[Ce(C3H3O4)(H2O)7]²⁺ dissolved in water, capped square antiprismatic, doublet, ligand bound by 2 carboxyl O, protonated at carboxyl O; ligand, in any protonation state: malonate
functional: B3LYP-D4/C-PCM with 12 explicit outer waters
mean bond length from Ce to the ligand's carboxyl O: 2.676 Å
mean bond length from Ce to water: 2.597 Å
number of hydrogen bonds donated to the outer waters: 13
number of hydrogen bonds accepted from the outer waters: 5

Si substituting for Ti at the asymmetric 82° grain boundary (-1 3 -2)/(-1 0 1) in C54 TiSi2, lowest arrangement found, 4.97 antisite atoms per nm², with a the shortest axis and c the longest
functional: r²SCAN + Landauer transport
remark: this method missed its lab check on pure metals' clean boundaries
specific resistance: 2.53 fΩ m²
mean electron reflection probability (incident from the (-1 3 -2) grain): 61.3 %
mean electron reflection probability (incident from the (-1 0 1) grain): 62.2 %
Landauer conductance per area: 0.2436 ×10¹⁵ S/m²

clean Mo(110) surface, surface Mo atom (bonded to 10 Mo, and to Cl of the adsorbate; level with the adsorbate-free surface's top heavy atom; one of 3 alike) beside reacted HCl (split into Cl (on Mo) and H (on Mo)), coverage 0.89 per nm²
functional: RPBE ΔSCF on r²SCAN+rVV10 geometries
remark: other products may be lower
core-level Mo 3d5/2 binding energy (from the Fermi level, calibrated to one measured line): 227.72 eV
core-level Mo 3d5/2 binding-energy shift (relative to the substrate's own line): -0.17 eV

gas-phase dissociative ionization e⁻ + Si(NMe2)2(OH) → Si(NMe2)(OH) + NMe2⁺ + 2 e⁻
functional: r²SCAN-D4//ωB97X-D3(BJ)
remark: not checked against measurements; a ground state's spin is unsure; the ion is taken intact, though it has a lower isomer
thermochemical threshold energy at 0 K: 10.51 eV

gaseous VCl3(SH)⁻, anion of: trichloro(sulfanyl)vanadium
functional: ωB97M-V//ωB97X-D3(BJ)
ground-state spin multiplicity: 3

the gas-phase reaction Ge(NHtBu)4 → Ge(NHtBu)3 + NHtBu
functional: a collision-limit estimate on ωB97M(2)//PBE0-D3(BJ)
remark: not checked against measurements
log10 of an upper bound on the high-pressure rate constant in s⁻¹ (200 °C): -15.1
log10 of an upper bound on the high-pressure rate constant in s⁻¹ (300 °C): -8.8
log10 of an upper bound on the high-pressure rate constant in s⁻¹ (400 °C): -4.4

rutile GeO2 (P42/mnm), S on O's site, neutral, 1e20 defects/cm³, 300 K, relaxation-time approximation
functional: r²SCAN + T-matrix and Boltzmann transport
remark: this method missed its lab check
phonon frequency (below which 50% of the heat is carried): 4.0 THz
phonon mean free path (below which 50% of the heat is carried): 48 nm

reaction Al(CH3CH(CH2)CH3)3(g) + CoCp(CO)2(g) → CoAl(s) + CpH(g) + CH3CH(CH3)CH3(g) + 2 CH3C(CH2)CH3(g) + 2 CO(g)
functional: RPBE//rev-vdW-DF2
remark: this method missed its lab check, putting depositions too far uphill
electronic reaction energy: 0.44 eV
reaction free energy with each gas at 1 bar (200 °C): -2.63 eV
reaction free energy with each gas at 1 bar (300 °C): -3.21 eV
reaction free energy with each gas at 1 bar (400 °C): -3.79 eV

amorphous InGaZnO4 (a-InGaZnO4), O atom (bonded to 1 Ga and 2 Zn; 2.93 Å from the defect) at an O vacancy holding one H (charge -1; as H on metal; the missing O was bonded to 1 In and 3 Zn; nearest metals Zn at 1.7 Å, Zn at 1.9 Å, Zn at 2.6 Å, In at 3.1 Å and Ga at 3.3 Å)
functional: LAK on r²SCAN geometries
remark: such values missed their lab check; a learned potential made the glass; metals trap two of the electrons, and in HSE06 such forms are almost never as stable as charge +1
quadrupole coupling C_Q of ¹⁷O: 4.49 MHz

baddeleyite-type HfO2, Os substituting for Hf, net spin 0 μB at charge -2 and 1 μB at charge -3
functional: DD-r²SCAN
remark: a lower electronic state was found; one charge is never the lowest (negative U); one vibration describes it poorly; such barriers missed their lab check, and real ones can be far lower
classical capture barrier from the configuration-coordinate curves (electron capture at charge -2): 1.45 eV

gaseous GeFBr3⁻, doublet, anion of: tribromofluorogermane
functional: ωB97X-D3(BJ)
Hirshfeld charge on the Ge atom: 0.24 e
Hirshfeld charge on the F atom: -0.29 e
least positive Hirshfeld charge on one Br atom: -0.34 e
most positive Hirshfeld charge on one Br atom: -0.28 e
Hirshfeld spin population on the Ge atom: 0.33
Hirshfeld spin population on the F atom: 0.02

the gas-phase dissociative ionization e⁻ + Al(EtCp)Me2 → AlMe2⁺ + EtCp + 2 e⁻
functional: B2GP-PLYP-D3(BJ)//ωB97X-D3(BJ)
remark: not checked against measurements
thermochemical threshold energy at 0 K: 9.45 eV

elementary step SiH2Cl* → SiHCl* + H* at the Co/Si-terminated (100) surface of CoSi
functional: RPBE//rev-vdW-DF2
remark: not checked against measurements
reaction energy (each species adsorbed separately): 0.22 eV

free-standing (-101) slab of monoclinic (P21/c) Hf0.5Zr0.5O2 with 8 cation layers, Hf and Zr in alternate planes, with 3 HCl taken up on each face per 35 Å² cell
functional: one-shot HSE06 on r²SCAN+rVV10 orbitals and geometries
remark: this method missed its lab check; sensitive to the arrangement of H; the k-mesh can miss a band edge
ionisation energy (from the bulk band edge, mean of both faces): 9.18 eV

InMe3 adsorbed on fluorinated wurtzite ZnO(10-10), with 11.9 F per nm², coverage 0.75 per nm², reacted: split into InC2H6 (on F and O) and CH3 (on Zn), 1 In-C bond opened
functional: r²SCAN+rVV10
remark: not checked against measurements; the surface is metastable, as it has a lower form; other products may be lower
reactive adsorption energy from the gas (negative if exothermic): -1.88 eV

Nb + I system (two neutral atoms in free space), lowest electronic state found, relative to the separate atoms
functional: scalar-relativistic Hartree-Fock
remark: not checked against measurements
interaction energy (0.35 Å apart): 8459.2 eV
interaction energy (0.4 Å apart): 5812.2 eV
interaction energy (0.45 Å apart): 4180.5 eV
interaction energy (0.5 Å apart): 3112.5 eV
interaction energy (0.6 Å apart): 1803.1 eV
interaction energy (0.7 Å apart): 1052.9 eV